DFT results

Q: What does r2SCAN give for K₂Ta₄V₂O₁₃ [C2/m]?
A: The largest spin moment on one atom is 2.500 μB.

Task: estimate the rigid-ion Morse (force field) result for MgZn7O8 [Cm] (-1.6% biaxial strain in the (100) plane).
Answer: volume 12 Å³ per atom